DFT results

r2SCAN with half a core hole run on a-InGaZnO₄ at a low density of 4.75 g/cm³, O atom (neighbours Ga at 1.83 Å (which has 4 O), In at 2.14 Å (6 O), In at 2.14 Å (5 O)), defect-free, quenched sample 2, 1 eV broadening, energy scale calibrated to ZnO's measured peak (remark: not checked against measurements; a learned potential made the glass) finished: oxygen K-edge photoabsorption cross section at peak 1 of 3 = 1.05 Mb, X-ray absorption cross-section σ at the 2nd of 3 O K-edge peaks = 0.90 Mb, σ_abs at the 3rd of 3 O K-edge peaks = 0.71 Mb